Simulation summary

Crystal & Symmetry & Method & Calculated band gap [eV] & measured \\
\hline
Si & Ia-3 & optPBE-vdW & 0.00 & band gap = 0.03 eV (BC8, direct) \\